crystal; system; functional; remark; Fermi level, counted upwards from the conduction band minimum, at which the ion takes two electrons and parts into a neutral O vacancy and a distant ion (charge +1) [eV]
F-for-O substitution in amorphous In-Zn oxide with 1 In to every 3 Zn; O site originally coordinated by four Zn atoms at 1.96, 1.96, 2.00 and 2.05 Å; HISS; "a learned potential made the glass; not checked against measurements; one site in one model"; 0.76
substitutional F at the O site in amorphous InGaZnO4; site: O, original bonds: O–Ga 1.85 Å, O–Ga 1.86 Å, O–Zn 2.11 Å; DD-PBE0; "a learned potential made the glass; not checked against measurements; one site in one model"; 0.12